Y7Ru6Sn23 [P-3m1] was studied in r2SCAN meta-GGA, where its mean Bader charge (Y) equals 1.61 e, its mean Bader charge (Ru) equals -1.06 e and its mean Bader charge (Sn) equals -0.21 e.

La2(C3H2O6)3·6H2O [R32] was studied in r²SCAN+rVV10, where its mean Bader basin volume (La) equals 17.3 Å³, its mean Bader basin volume (H) equals 1.7 Å³, its mean Bader basin volume (C) equals 4.7 Å³ and its mean Bader basin volume (O) equals 16.3 Å³.

Within r2SCAN meta-GGA, La2MgIr4Ge3 [P-4m2] is found to have an energy of formation of -0.82 eV/atom.

Cd2At3Br [Pmm2] was studied in r²SCAN+rVV10, where its nearest neighbours (Cd–Br) equals 2.65 Å and its nearest neighbours (Cd–At) equals 2.87 Å.

Hf3TiCu2 [P4mm] was studied in r2SCAN meta-GGA, where its plasma frequency equals 3.22 eV, its rms Fermi velocity equals 3.73 ×10⁵ m/s, its resistivity times mean free path equals 19.2 ×10⁻¹⁶ Ω m², its lowest plasma frequency equals 2.51 eV, its highest plasma frequency equals 3.53 eV and its resistivity times mean free path along best axis equals 15.8 ×10⁻¹⁶ Ω m².

Within r2SCAN meta-GGA, Mg3Rh2In2 [R-3m] is found to have a resistivity times mean free path along worst axis of 20.0 ×10⁻¹⁶ Ω m².

Within r2SCAN meta-GGA, Ni8Zn2Sn [C2/m] is found to have a states at the Fermi level per eV per atom of its element (Ni 3d) of 0.84, a states at the Fermi level per eV per atom of its element (Zn 3d) of 0.012, a states at the Fermi level per eV per atom of its element (Sn 5s) of 0.057 and a states at the Fermi level per eV per atom of its element (Sn 5p) of 0.23.

Within r2SCAN meta-GGA, Ca3Zn2Sn4 [C2/m] is found to have a permittivity at 633 nm (ε1) of 12 and a permittivity at 633 nm (ε2) of 25.

Hf3Zr3CoAl2 [P-62m] was studied in r2SCAN meta-GGA, where its site moments (Zr) equals 0.03 μB and its site moments (Co) equals 0.07 μB.

Within HSE06 hybrid DFT, SrRh2O4 [Pmmn] is found to have a calculated least direct gap of 3.21 eV and a calculated band gap with spin-orbit coupling of 3.17 eV.

Within r2SCAN meta-GGA, LaMg3Cu8 [R3m] is found to have an electrons per atom (filled shells, La 5d) of 3.1, a band centre from the Fermi level (filled shells, La 5d) of -2.53 eV, an electrons per atom (filled shells, La 4f) of 0.2, a band centre from the Fermi level (filled shells, La 4f) of -2.15 eV, an electrons per atom (filled shells, Cu 3d) of 9.8 and a band centre from the Fermi level (filled shells, Cu 3d) of -3.19 eV.

Pd7Ge2Sb [I4/mmm] was studied in r2SCAN meta-GGA, where its quadrupole coupling size (Sb) equals 8.16 MHz and its highest NQR line (Sb) equals 2.45 MHz.

Within r²SCAN shifted to the HSE06 gap, RbFeNbSe3 [P21/m] is found to have a calculated onset above band gap of 0.06 eV, an onset of direct absorption at 10 per μm of 0.78 eV, a direct absorption at 589 nm of 17 per μm and an efficiency of an ideal solar cell 0.5 μm thick by direct absorption of 21.6 %.

Within r2SCAN meta-GGA, BaNpTaO6 [P-31c] is found to have an effective density of valence states at 300 K of 2.8e+20 per cm³, a distance to the next valence band of its spin of 0.00 eV and a distance to the valence top of the other spin of 1.94 eV.

ZrGa3Al2 [Cmmm] was studied in r2SCAN meta-GGA, where its quadrupole coupling size (Al) equals 3.52 MHz and its highest NQR line (Al) equals 1.01 MHz.

magnesium telluride [R-3m] was studied in r²SCAN+rVV10, where its bulk over shear modulus equals 2.28, its longitudinal sound speed equals 2.89 km/s, its transverse sound speed equals 1.52 km/s, its mean sound speed equals 1.70 km/s, its Debye temperature equals 157 K and its minimum lattice thermal conductivity equals 0.32 W/(m K).